{"formula": "Sn2La", "sg": "Cmmm", "case": "(100) surface plane, 6.8 Å slab", "xc": "GGA-PBEsol", "surface energy [J/m2]": 0.99}
{"formula": "W2Mo3", "sg": "C2/m", "case": "(100) surface, 19.2 Å film", "xc": "EAM (force field)", "surface energy [J/m2]": 2.54}